Calculated properties

PBEsol on HSE06 geometries predicts that Cr at the Ga position in wurtzite gallium(III) nitride in P6_3mc (charge -1, spin 2, about C3v symmetry, nucleus: Ga with 4 N at 1.92 to 1.97 Å, 3.17 Å from the atom with the most spin, mean of 3 alike) has a ⁶⁹Ga quadrupole coupling constant of -8.67 MHz and a ∫(ρ↑ − ρ↓) dV over the atom's Voronoi cell of 0.014 electrons.
rev-vdW-DF2 predicts that the reaction Ir(hfac)(CO)2* → Ir(hfac)(CO)* + CO* on Ir(211) precovered with 7.7 O per nm² (1.82 nm² cell, hfac: hexafluoroacetylacetonate) (remark: this method missed its lab check on clean surfaces' barriers; the barrier may be far too high, as the path may not begin at the reactant's lowest pose; it binds differently on the clean surface) has a ΔΔE_TS (covered − clean, each vs. gas phase) of 3.51 eV.
r2SCAN on r2SCAN+rVV10 geometries gives a surface O atom (bonded to H, O and Hf; accepting an H bond from O; 0.8 Å above the adsorbate-free surface's top heavy atom) beside reacted XeF2 (split into Xe (with no bond to the surface) and 2 × F (on Hf)) on hydroxylated m-HfO2(001) slab with 7.6 bridge-bonded OH per nm² of surface (areal coverage of 0.95 per square nanometer) (remark: other products may be lower) a Bader atomic charge q(O) in the electronic ground state of -0.69 e.
ωB97M-V/SMD//B3LYP-D4 with 12 explicit outer waters and a learned potential's vibrations predicts that the aqueous conversion of [Ce(C5H7NO4)(H2O)5]⁺ (square antiprismatic, doublet, ligand bound by 1 amine N and 2 carboxyl O) to [Ce(C5H7NO4)(H2O)6]⁺ (capped square antiprismatic, doublet, ligand bound by 1 amine N and 2 carboxyl O) (balanced by liquid water; ligand, in any protonation state: L-glutamate) (remark: not checked against measurements; unsure by about 10 kJ/mol) has a standard free energy change ΔG° at 25 °C of 11.0 kJ/mol.